## As dangling bond (back-bonded to two Ga and one In) near the Al2O3/In0.5Ga0.5As(110) interface, 1.0 Å into the In0.5Ga0.5As from interface 2, the lower (110) face of In0.5Ga0.5As against Al2O3
HISS results
remark: one site in one model; shallow levels aren't counted
lowest-energy charge state with the Fermi level at the In0.5Ga0.5As valence band edge: 0.00 e
favored charge state under n-type-limit conditions, EF = EC of In0.5Ga0.5As: -1 e